crystal	system	theory	remark	vacancy creation energy referred to O2 at 0 K, with no correction [eV]
polar o-phase (Pca21) Hf0.5Zr0.5O2 (111) layer between two grounded Ir (111) contacts	6 cation planes thick, ordered alloy, fcc Ir strained to fit the film, abrupt single-domain model, polarization counted from cubic fluorite, polarized from bottom to top, with one O vacancy in the outermost layer at the bottom interface, one per 45 Å², neutral cell	PBEsol with a finer k-mesh on r2SCAN+rVV10 geometries	not checked against measurements	2.73